First-principles data

hcp Pd, -1% biaxial strain in the (10-10) plane
functional: EAM (force field)
remark: without LO-TO splitting
highest Γ-point phonon frequency: 213 cm-1

MoSe<sub>2</sub>, sheet, +1.2% uniaxial strain in its plane, at right angles to a shortest lattice vector
functional: GFN1-xTB (tight binding)
energy difference ΔE with respect to the unstrained lattice: 1.061 meV/atom
uniaxial stress (tension positive): 0.852 N/m

WSe<sub>3</sub> (space group C2/m)
functional: DFT (PBEsol)
DOS within ~0.4 eV of E<sub>F</sub>: 0.556 states/eV per atom

BiSbSeTe<sub>2</sub>, sheet, +4.5% uniaxial strain in its plane, at right angles to a shortest lattice vector, other dimensions held
functional: PBE0@PBE
valence band maximum below the vacuum level: 5.8 eV

MnFeCo<sub>3</sub>Ni<sub>3</sub> (space group R-3m), +0.75% biaxial strain in the (0001) plane
functional: DFT (PBEsol)
lattice parameter a: 4.963 Å
unit-cell parameter c: 12.14 Å
ρ<sub>calc</sub>: 8.917 g cm⁻³
mean nearest-neighbor separation: 2.479 Å
minimum distance from Co to its nearest neighbors: 2.479 Å
maximum first-shell bond length around cobalt: 2.482 Å

GaCl<sub>2</sub> (space group Pnna), +3% biaxial strain in the (001) plane, other dimensions held
functional: DFT (PBEsol)
electron band mass: 1.37 mₑ

Na<sub>2</sub>Ag<sub>2</sub>SeTe (space group P4mm)
functional: PBE+D3
formation energy from the elements: -0.6 eV atom⁻¹

Ir<sub>2</sub>PtNiSi<sub>4</sub> (space group Pm), +3% uniaxial strain along [001]
functional: SevenNet-0 (machine-learned potential)
atomic volume: 14 A^3/atom

ZnCdGeSiO<sub>6</sub> (space group R3), +3% uniaxial strain along [0001], other dimensions held
functional: DFT (r2SCAN)
electron band mass: 0.28 mₑ

SnSi<sub>2</sub>Ge<sub>3</sub> (space group Cc)
functional: DFT (r2SCAN)
harmonic mean of the directional hole effective masses: 0.128 mₑ
configurational energy (Imm2 ordering taken as zero): -2.980 meV/atom

TiPt2NiSi4 (space group Pm), -2% biaxial strain in the (010) plane
functional: DFT (PBEsol)
maximum first-shell bond length around nickel: 2.476 Å
strain perpendicular to the (010) plane: 2.767 %

InBN<sub>2</sub> (space group P3m1)
functional: DFT (LDA)
atomic volume: 10 A^3/atom

fluorite IrO<sub>2</sub>
functional: DFT (LDA)
formation energy from the elements: -0.8 eV atom⁻¹
measured: IrO2 (P42/mnm): formation enthalpy = -58 kcal/mol (298 K)

RuSTe (space group Cm), +1% biaxial strain in the (001) plane
functional: DFT (PBEsol)
DOS within ~0.2 eV of E<sub>F</sub>: 0.578 states/eV per atom
energy difference ΔE with respect to the unstrained lattice: 2.402 meV/atom
average in-plane normal stress (+ tensile, − compressive): 1.992 GPa

Ti<sub>2</sub>VTa<sub>2</sub>C<sub>5</sub> (space group R-3m), +3% biaxial strain in the (0001) plane
functional: DFT (PBEsol)
DOS within ~0.2 eV of E<sub>F</sub>: 0.399 states/eV per atom

Na3TaSb2O9 (space group P-3m1)
functional: DFT (LDA)
theoretical band gap: 1.9 eV

SnSe (space group Cmcm), -1.5% uniaxial strain along [100]
functional: DFT (r2SCAN)
harmonic mean of the directional hole effective masses: 0.138 mₑ
measured: unstrained SnSe (orthorhombic, Pnma): hole mass = 0.15 m_e (density-of-states)

wurtzite ZnTe (space group P6<sub>3</sub>mc)
functional: DFT (PBEsol)
minimum optical phonon frequency ω<sub>min</sub> at the Γ point (imaginary modes negative): 44.20 cm-1

Ti<sub>3</sub>Nb<sub>2</sub>Al<sub>3</sub> (space group P6<sub>3</sub>/mcm)
functional: DFT (PBE)
remark: doubtful: it includes the strain energy of another functional's geometry
formation energy from the elements: -0.2 eV atom⁻¹

tetragonal WO<sub>3</sub> (space group P4/ncc), +3.6% biaxial strain in the (001) plane, other dimensions held
functional: DFT (PBEsol)
remark: doubtful
harmonic mean of the directional hole effective masses: 1.693 mₑ

HfZrN<sub>2</sub> (space group Fdd2)
functional: PET-OMat-S (machine-learned potential)
modulus of rigidity (Hill average): 141.6 GPa
Hill Young's modulus E<sub>H</sub>: 354.2 GPa
Γ-point frequency of the computational cell's topmost phonon branch: 626.1 cm-1
configurational energy (P-6m2 ordering taken as zero): 0.612 meV/atom
Poisson's ratio (Voigt–Reuss–Hill average): 0.251
longitudinal sound velocity v<sub>l</sub> (polycrystalline): 6.412 km s⁻¹

AgGaSeTe, sheet
functional: DFT (PBE)
DOS within ~0.2 eV of E<sub>F</sub>: 0.694 states/eV per atom

HfZr<sub>2</sub>TiO<sub>8</sub> (space group P2/m), -1% biaxial strain in the (001) plane
functional: PBE0
theoretical direct gap E<sub>g</sub>,dir: 4.856 eV

GeBi<sub>2</sub>Sb<sub>2</sub>Te<sub>7</sub> (space group P-3m1), +3% uniaxial strain along [11-20], other dimensions held
functional: HSE06@PBE
remark: doubtful: the step to a band edge, which was taken from another method's bands, may not hold here
theoretical direct gap E<sub>g</sub>,dir: 0.369 eV

CoNiGe2 (space group Pmc21), +1% biaxial strain in the (100) plane
functional: CHGNet 0.3.0 (machine-learned potential)
energy difference ΔE with respect to the unstrained lattice: 0.597 meV/atom
average in-plane normal stress (+ tensile, − compressive): 0.679 GPa

CrOCl, sheet
functional: DFT (LDA)
lattice parameter a: 3.121 Å
unit cell dimension b: 3.789 Å
mean nearest-neighbor separation: 2.056 Å
geometric thickness (center to center of the outermost atoms): 5.006 Å

Ta<sub>3</sub>WHfC<sub>5</sub> (space group Imm2)
functional: WC
remark: doubtful: it includes the strain energy of another functional's geometry
formation energy from the elements: -0.6 eV atom⁻¹

NaClF<sub>2</sub> (space group R-3m)
functional: DFT (PBEsol)
formation energy from the elements: -1.5 eV atom⁻¹

MoTiN<sub>2</sub> (space group C2)
functional: MS2
remark: doubtful: it includes the strain energy of another functional's geometry
formation energy from the elements: -1.0 eV atom⁻¹

ScAlBi<sub>2</sub> (space group R3m), on the lattice of ScAlSb2
functional: DFT (PBE)
theoretical band gap: 0.7 eV

Mg<sub>2</sub>PI (space group P3m1)
functional: PBE+D3+SOC
theoretical band gap: 1.9 eV

FeBC (space group P-6m2)
functional: DFT (PBE)
formation energy from the elements: 0.2 eV atom⁻¹